Computed values

RPBE//rev-vdW-DF2 gives the reaction Ru(Me-amd)(CO)2* → Ru(CO)2* + Me-amd* on Ru(10-11) (Me-amd: N,N'-dimethylacetamidinate) (remark: this method puts whole depositions too far uphill) a reaction energy for separately adsorbed reactants and products of -0.29 eV.
RPBE//rev-vdW-DF2 predicts that NH2NH* dissociation to NHNH* + H* on the TiN(100) surface exposing both N and Ti (remark: not checked against measurements) has a reaction energy for separately adsorbed reactants and products of 0.51 eV.
ωB97M-V//r2SCAN+rVV10 predicts that the reaction AlMe3 → AlMe2* + Me* (AlMe3 = trimethylaluminium) on a-HfO2 (6.7 OH/nm²) (supercell area of 1.19 nm²) (remark: not checked against measurements; one patch of a glass that a learned potential made) has a reaction energy with the products still adsorbed, referenced to the separated reactants of -1.76 eV.
rev-vdW-DF2//r2SCAN+rVV10 gives the reaction O-H* + O-SiH2(NEt2)* → (O)2SiH2* + HNEt2 (later ligand exchange; following O-H* + SiH2(NEt2)2 → O-SiH2(NEt2)* + HNEt2; the grafted Si is bonded to one O of the surface) on hydroxylated α-Al2O3(0001), with 15.3 bridging OH per nm² (1.37 nm² cell) (remark: not checked against measurements) an energy change of reaction to the separated products at the most favorable site identified of 0.47 eV and a ΔE(ads. products), pre-desorption reaction energy of 0.41 eV.
r2SCAN+rVV10//rev-vdW-DF2 gives Ti(CH3)I3* + H* → TiI3* + CH4* on Al-terminated Al3Ti(110) (remark: this method puts whole depositions too far uphill; may include the slab's own magnetism) a reaction energy for separately adsorbed reactants and products of -0.36 eV.
rev-vdW-DF2 predicts that hydrogen loss from adsorbed CH3CH(CH)NCHCH (CH3CH(CH)NCHCH* → CH3C(CH)NCHCH* + H*) on the Ni/Si-terminated NiSi(010) slab with bulk axes b < a < c (remark: not checked against measurements) has a reaction energy for separately adsorbed reactants and products of -0.16 eV.
optB88-vdW//r2SCAN+rVV10 gives the reaction O-H* + MoCl5 → O-MoCl4* + HCl at a full inhibitor layer of (dimethylamino)trimethylsilane (bound by SiMe3(NMe2) + H* → SiC3H9* + C2H7N; 3.0 per nm²) on hydroxylated m-ZrO2(-111) slab carrying 4.5 bridging OH per nm² (supercell area of 1.33 nm²) (remark: not checked against measurements; a surface atom is drawn up, over an unknown barrier; other bonds change too) a reaction energy to the fully separated products, referenced to the separated reactants of -0.30 eV.
r2SCAN+rVV10//rev-vdW-DF2 predicts that the reaction Ta(N(CH3)2)2(NH3)* → Ta(HN(CH3)2)(N(CH3)2)(NH2)* on N-terminated ε-TaN(10-11) (remark: this method puts whole depositions too far uphill) has a reaction energy for separately adsorbed reactants and products of -0.04 eV.